Calculated properties

When CaNbN2 in R-3m is calculated with PBEsol with the coupling to phonons, the Sommerfeld coefficient γ is 7.85 mJ/(mol K²).

When TiAl7 in P4/mmm is calculated with PBEsol with the coupling to phonons, the Sommerfeld coefficient γ is 20.19 mJ/(mol K²).